formula & case & method & remark & result \\
\hline
4H-SiC & Zr substitutional on C, 4H polytype, C k site, charge state +1, 1 unpaired electron, Zr relaxed off-site & PBEsol & from a small supercell, whose images affect the defect strongly & distance from Zr to C (the nearest C among the neighbors of Zr and of its starting site) 2.32 Å; stretching force constant between Zr and C (the nearest C among the neighbors of Zr and of its starting site) 8.8 eV/Å²; distance from Zr to Si (the nearest Si among the neighbors of Zr and of its starting site) 2.35 Å; stretching force constant between Zr and Si (the nearest Si among the neighbors of Zr and of its starting site) 13.7 eV/Å²; distance from Zr to Si (the 2nd to 3rd nearest Si among the neighbors of Zr and of its starting site) 2.37 Å; stretching force constant between Zr and Si (the 2nd to 3rd nearest Si among the neighbors of Zr and of its starting site) 15.0 eV/Å² \\
diamond (C) & Zr at a substitutional site, charge state q = 0 & PBEsol & from a small supercell, whose images affect the defect strongly & distance from Zr to C (the 3 nearest C) 1.88 Å; stretching force constant between Zr and C (the 3 nearest C) 34.6 eV/Å²; distance from Zr to C (the 4th nearest C) 2.12 Å; stretching force constant between Zr and C (the 4th nearest C) 16.3 eV/Å² \\